Simulation summary

Formula; Symmetry; Case; experiment; Method; Remark; Mean electron effective mass [electron masses]
K₃MoBr₆; Fm3̄m, No. 225; -; -; DFT (PBE); doubtful; 1.79
tin dioxide; P3₂21, No. 154; -; SnO2 (P42/mnm): electron mass 0.3 m_e (density-of-states); DFT (PBE); -; 0.37
InGa2AlO6; R3; +3% uniaxial strain along [1-100], other dimensions held; -; DFT (PBEsol); -; 0.23
Na₂KTlF₆; Fm3̄m, No. 225; -; -; DFT (PBEsol); -; 0.66
SnGeN₂; Ima2, No. 46; +1.5% biaxial strain in the (001) plane, other dimensions held; -; PW91; -; 0.29
Ba₂ScTaO₆; P4/mmm, No. 123; -; -; revPBE; -; 0.45
Sr₂TiGeO₆; Fm3̄m, No. 225; -; -; r2SCAN meta-GGA; doubtful; 1.65
pre-perovskite lead titanate; -; -; -; DFT (PBE); -; 1.09
In₂Ga₂SSe₃; P3m1, No. 156; -1.2% biaxial strain in the (0001) plane; -; PBE+D3(BJ); -; 0.12
Y2AlGaO6; R3; -; -; r2SCAN meta-GGA; -; 0.45
BaPbZr2O6; I4mm; +1% uniaxial strain along [100], other dimensions held; -; DFT (PBEsol); -; 0.58
YSc₂AlN₄; Pm, No. 6; on the lattice of YGa2AlN4; -; DFT (PBEsol); -; 0.94